Simulation summary

compound & case & functional & remark & ¹⁷O quadrupole coupling C_Q (eQV_zz/h) [MHz] \\
\hline
amorphous In-Ga oxide (In:Ga = 1:5) & O atom (bonded to 3 Ga; 3.10 Å from the defect) at an O vacancy holding one H (charge +1; as H on metal; the missing O was bonded to 1 In and 2 Ga; nearest metals Ga at 1.7 Å, Ga at 1.8 Å, In at 2.6 Å, Ga at 3.3 Å and In at 3.7 Å) & LAK on r2SCAN geometries & such values missed their lab check; a learned potential made the glass & 5.01 \\